Crystal  Space group  System  Functional  Remark  Result
rutile stannic oxide  -  Ni atom occupying a Sn lattice site  r2SCAN with HSE06 band edges  less sure for a partly filled d or f shell; the host's gap may be too narrow; this method missed its lab check  (-/0) thermodynamic transition level above the valence band edge 2.01 eV; (-/0) thermodynamic transition level below the conduction band edge 0.84 eV
indium gallium zinc oxide  R3m, no. 160  Be atom occupying a Ga lattice site  DD-RSH-CAM  the host's gap may be too wide; this method missed its lab check  (-/0) thermodynamic transition level above the valence band edge 2.68 eV; (-/0) thermodynamic transition level below the conduction band edge 1.79 eV
Se-site substitutional CO in a single layer of InSe in vacuum  -  -  r2SCAN+rVV10  such values missed their lab check  (+/2+) thermodynamic transition level above the valence band edge -0.38 eV; (+/2+) thermodynamic transition level below the conduction band edge 2.45 eV; absolute (+2/+1) transition level (vacuum level = 0) -6.65 eV
Al₇BN₈  Cm, no. 8  Zr atom occupying an Al lattice site, ordered-alloy cell, site 4b, N coordination number 4, mean interatomic distance to these N atoms 1.90 Å  HSE06  less sure for a partly filled d or f shell; the host's gap may be too narrow; this method missed its lab check  (0/+) thermodynamic transition level above the valence band edge 3.66 eV; (0/+) thermodynamic transition level below the conduction band edge 1.40 eV; (-/0) thermodynamic transition level above the valence band edge 4.11 eV; (-/0) thermodynamic transition level below the conduction band edge 0.94 eV
alpha-aluminum oxide  R3̄c, no. 167  Fe interstitial defect  DD-RSH-CAM  a lower state may be missing; less sure for a partly filled d or f shell; a charge may not be stable; an unsure finite-size correction; the carriers may be the host's own; the host's gap may be too wide; this method missed its lab check  (3+/5+) thermodynamic transition level above the valence band edge 0.01 eV; (3+/5+) thermodynamic transition level below the conduction band edge 9.97 eV
magnesia  -  Sr atom occupying a Mg lattice site  r2SCAN with HSE06 band edges + a polaron self-interaction correction  the host's gap may be too narrow  (0/+) thermodynamic transition level above the valence band edge 0.56 eV; (0/+) thermodynamic transition level below the conduction band edge 5.97 eV
substitutional N at the O site in a-InGaZnO with In:Ga:Zn = 5:1:6  -  O site, d(In–O) = 2.14, 2.20, 2.21 Å in the defect-free cell  HSE06  a learned potential made the glass; not checked against measurements, and a related check on crystals missed; one site in one model  (-/+) thermodynamic transition level above the valence band edge 1.97 eV
β-Si3N4  P63/m  interstitial Ti, net spin 2 μB at charge 0 and 1 μB at charge -1, in a metastable form at charge -1  HISS  one charge is never the lowest (negative U); this method missed its lab check  (-/0) thermodynamic transition level above the valence band edge 6.39 eV; (-/0) thermodynamic transition level below the conduction band edge 0.23 eV
Cl-for-N substitution in a suspended h-BN monolayer  -  -  r2SCAN+rVV10  such values missed their lab check  (+/2+) thermodynamic transition level above the valence band edge -0.76 eV; absolute (+2/+1) transition level (vacuum level = 0) -6.80 eV; (0/+) thermodynamic transition level above the valence band edge -0.26 eV; absolute (+1/0) transition level (vacuum level = 0) -6.30 eV; (-/0) thermodynamic transition level above the valence band edge 4.78 eV; absolute (0/-1) transition level (vacuum level = 0) -1.26 eV
cuprite copper(I) oxide  -  Ni atom occupying a Cu lattice site  G₀W₀@r2SCAN + r2SCAN relaxation energies  spin-orbit coupling matters here, and is left out; less sure for a partly filled d or f shell; a doubtful quasiparticle; not converged with the cell's size; not checked against measurements  (-/0) thermodynamic transition level above the valence band edge 1.40 eV
4H-SiC  P63mc  F on C's site, on the 2b site with 4 Si neighbours at a mean 1.88 Å  G₀W₀@r2SCAN + r2SCAN relaxation energies  an unsure finite-size correction; a charge may not be stable; the host's gap may be too narrow; not converged with the cell's size; not checked against measurements  (2+/3+) thermodynamic transition level above the valence band edge 1.35 eV
an extra Co atom in amorphous Al2O3  -  mean over cells' lowest sites  HSE06 on r2SCAN geometries  not checked against measurements; a learned potential made the glass  (+/2+) thermodynamic transition level above the valence band edge 3.66 eV; (-/+) thermodynamic transition level above the valence band edge 4.52 eV
diamond cubic Si  Fd-3m  interstitial Zn  HSE06  a lower state may be missing; a less sure level; this method missed its lab check  (+/2+) thermodynamic transition level above the valence band edge 0.32 eV; (+/2+) thermodynamic transition level below the conduction band edge 0.82 eV
titanium ad-atom on a free-standing GaSe sheet one layer thick  -  -  rev-vdW-DF2  such values missed their lab check  (+/2+) thermodynamic transition level above the valence band edge -0.48 eV; (+/2+) thermodynamic transition level below the conduction band edge 2.34 eV; absolute (+2/+1) transition level (vacuum level = 0) -6.50 eV
substitutional Mn on the Zr site in freestanding 1T-ZrS₂ monolayer  -  -  rev-vdW-DF2  one charge is never the lowest in HSE06 (negative U); such values missed their lab check  (+/2+) thermodynamic transition level above the valence band edge 0.34 eV; (+/2+) thermodynamic transition level below the conduction band edge 0.80 eV; absolute (+2/+1) transition level (vacuum level = 0) -6.25 eV; (0/+) thermodynamic transition level above the valence band edge -1.13 eV; (0/+) thermodynamic transition level below the conduction band edge 2.27 eV; absolute (+1/0) transition level (vacuum level = 0) -7.72 eV
beta-gallium(III) oxide  -  C interstitial defect, net magnetization 0 μB (q = +4), 1 μB (q = +3)  DD-r2SCAN  one charge is never the lowest (negative U)  (3+/4+) thermodynamic transition level above the valence band edge 3.34 eV; (3+/4+) thermodynamic transition level below the conduction band edge 2.20 eV
an adatom of Pt on free-standing monolayer 1T-SnS2  -  -  r2SCAN+rVV10 + spin-orbit coupling  such values missed their lab check  (+/2+) thermodynamic transition level above the valence band edge -0.26 eV; (+/2+) thermodynamic transition level below the conduction band edge 2.22 eV; absolute (+2/+1) transition level (vacuum level = 0) -7.37 eV; (0/+) thermodynamic transition level above the valence band edge 0.77 eV; (0/+) thermodynamic transition level below the conduction band edge 1.19 eV; absolute (+1/0) transition level (vacuum level = 0) -6.34 eV
wurtzite CdSe  P63mc  Gd on Cd's site  r2SCAN+rVV10 with HSE06 band edges + a hydrogenic model with r2SCAN's band mass  spin-orbit coupling matters here, and is left out; this method missed its lab check; 4f levels left out  (0/+) thermodynamic transition level above the valence band edge 1.57 eV; (0/+) thermodynamic transition level below the conduction band edge 0.02 eV
calcium fluoride  Fm3̄m, no. 225  W interstitial defect  DD-RSH-CAM  a lower state may be missing; spin-orbit coupling matters here, and is left out; less sure for a partly filled d or f shell; the host's gap may be too wide; this method missed its lab check  (3+/4+) thermodynamic transition level above the valence band edge 6.42 eV; (3+/4+) thermodynamic transition level below the conduction band edge 6.93 eV; (2+/3+) thermodynamic transition level above the valence band edge 7.78 eV; (2+/3+) thermodynamic transition level below the conduction band edge 5.57 eV; (+/2+) thermodynamic transition level above the valence band edge 10.37 eV; (+/2+) thermodynamic transition level below the conduction band edge 2.98 eV
Cu atom inserted into amorphous HfSiO₄  -  energetically preferred site of each cell, arithmetic mean over cells  r2SCAN+rVV10 on r2SCAN geometries  not checked against measurements; a learned potential made the glass; a charge between them is left out, as it didn't stay on the guest  (-/+) thermodynamic transition level above the valence band edge 3.61 eV
W on Se's site in free-standing monolayer WSe2 (2H) under 4% biaxial tension  -  -  HSE06  a charge is only barely stable; such values missed their lab check  (-/0) thermodynamic transition level above the valence band edge 1.45 eV; (-/0) thermodynamic transition level below the conduction band edge 0.03 eV; absolute (0/-1) transition level (vacuum level = 0) -4.14 eV
Au_W defect in a free-standing 2H-WS₂ monolayer  -  -  HSE06  such values missed their lab check  (0/+) thermodynamic transition level above the valence band edge 0.56 eV; (0/+) thermodynamic transition level below the conduction band edge 1.81 eV; absolute (+1/0) transition level (vacuum level = 0) -5.56 eV; (-/0) thermodynamic transition level above the valence band edge 1.58 eV; (-/0) thermodynamic transition level below the conduction band edge 0.79 eV; absolute (0/-1) transition level (vacuum level = 0) -4.54 eV
vanadium on W's site in free-standing monolayer WSSe (Janus 2H)  -  -  rev-vdW-DF2  such values missed their lab check  (-/0) thermodynamic transition level above the valence band edge 0.50 eV; (-/0) thermodynamic transition level below the conduction band edge 1.24 eV; absolute (0/-1) transition level (vacuum level = 0) -5.14 eV
baddeleyite-type hafnia  -  B interstitial defect, global-minimum configuration found for each charge state  r2SCAN  not checked against measurements  (+/3+) thermodynamic transition level above the valence band edge 3.07 eV; rate of change with pressure of E_T − E_V for the (+3/+1) level -2 meV/GPa; d(E_C − E_T)/dp, +3/+1 level 8 meV/GPa
Sn_Bi in free-standing monolayer BiOCl  -  -  dielectric-dependent range-separated hybrid r2SCAN  such values missed their lab check  (-/+) thermodynamic transition level above the valence band edge 2.79 eV; (-/+) thermodynamic transition level below the conduction band edge 2.14 eV; absolute (+1/-1) transition level (vacuum level = 0) -6.01 eV
an adatom of H on free-standing monolayer 2H-MoSe2  -  -  dielectric-dependent range-separated hybrid r2SCAN  the same atoms are lower as another defect; such values missed their lab check  (0/+) thermodynamic transition level above the valence band edge 1.11 eV; (0/+) thermodynamic transition level below the conduction band edge 1.32 eV; absolute (+1/0) transition level (vacuum level = 0) -4.87 eV; (-/0) thermodynamic transition level above the valence band edge 1.99 eV; (-/0) thermodynamic transition level below the conduction band edge 0.44 eV; absolute (0/-1) transition level (vacuum level = 0) -3.99 eV
alpha-quartz silicon dioxide  -  Ir interstitial defect, total magnetization (μB): 0 for q = +3, 1 for q = +2, metastable minimum for q = +2  HSE06  an unsure charge correction  (2+/3+) thermodynamic transition level above the valence band edge 0.34 eV; (2+/3+) thermodynamic transition level below the conduction band edge 7.49 eV
Cl-doped puckered SnSe monolayer, Cl on the Se sublattice, free-standing  -  -  dielectric-dependent range-separated hybrid r2SCAN  a shallow level, mostly set by the cell's size; depends on the cell's size; one charge is never the lowest in HSE06 (negative U); such values missed their lab check  (0/+) thermodynamic transition level above the valence band edge 1.69 eV; (0/+) thermodynamic transition level below the conduction band edge 0.50 eV; absolute (+1/0) transition level (vacuum level = 0) -3.39 eV
interstitial oxygen in amorphous indium gallium oxide (In:Ga = 1:1)  -  at a site where it rests at charge 0 as a peroxide ion, with O bonded to Ga at 1.89 Å, In at 2.21 Å, and O bonded to In at 2.15 Å, Ga at 2.27 Å, In at 2.37 Å  HSE06  a learned potential made the glass; not checked against measurements, and a related check on crystals missed; one site in one model  (2-/0) thermodynamic transition level above the valence band edge 1.63 eV
Sn on Mo's site beside a vacancy of S in free-standing monolayer 2H-MoS2  -  -  r2SCAN+rVV10 + spin-orbit coupling  such values missed their lab check  (0/+) thermodynamic transition level above the valence band edge 0.05 eV; (0/+) thermodynamic transition level below the conduction band edge 1.68 eV; absolute (+1/0) transition level (vacuum level = 0) -6.07 eV; (-/0) thermodynamic transition level above the valence band edge 0.94 eV; (-/0) thermodynamic transition level below the conduction band edge 0.79 eV; absolute (0/-1) transition level (vacuum level = 0) -5.19 eV
tetragonal BaTiO3  P4mm  interstitial As  G₀W₀@r2SCAN + r2SCAN relaxation energies  the perfect host is probably unstable at 0 K; a lower state may be missing; an unsure finite-size correction; a charge may not be stable; the host's gap is unsure; not converged with the cell's size; not checked against measurements  (4+/5+) thermodynamic transition level above the valence band edge 1.00 eV
anatase TiO2  I41/amd  Ge on Ti's site  DD-RSH-CAM  the carriers may be the host's own; a charge may not be stable  (+/2+) thermodynamic transition level above the valence band edge 1.17 eV; (+/2+) thermodynamic transition level below the conduction band edge 3.49 eV